HSE03 gives Sr₃BaHF₇ (Amm2) a calculated band gap of 5.75 eV.
RPBE+D3+U gives a sheet of ZnCl2 (R-3m) (4 layers) a calculated band gap of 4.94 eV.
HSE gives In2TeSe (R3m) a calculated band gap of 0.68 eV.
HSE06@PBE predicts that a (001) slab of rubidium fluoride (RbF) (Fm3̄m) (8.2 Å film) has a calculated band gap of 6.80 eV. As measured, bulk RbF (NaCl structure, Fm-3m) has a band gap of 10.3 eV.
DFT-LDA predicts that an ultrathin sheet of BiSbSeTe₂ has a calculated band gap of 0.74 eV.
GGA-PBEsol predicts that Al5P3As2 (Imm2) has a calculated band gap of 1.31 eV.
rSCAN predicts that RbC₂N₃ (Pbcm) has a calculated band gap of 5.03 eV.
r²SCAN gives a (110) slab of cobalt disilicide (CoSi₂) (about 9 Å thick, with W for the outermost Si) a calculated band gap of 0.00 eV.
GGA-PBE predicts that LuAlGa₂O₆ (Cm) has a calculated band gap of 2.82 eV.
GGA-PBE gives CdInAlO₄ (R3m) a calculated band gap of 0.97 eV.
r²SCAN predicts that L11 PtPd has a calculated band gap of 0.00 eV.
GGA-PBEsol predicts that a (001) slab of Fe₂CoPd (Cmcm) (6.1 Å film) has a calculated band gap of 0.00 eV.